* Ba₄MgZnTe₂O₁₂ in R3̄m: r²SCAN+rVV10 calculated energy gap 2.20 eV
* Cu₆ZnO₈ in Fm3̄m: r2SCAN compression modulus 152 GPa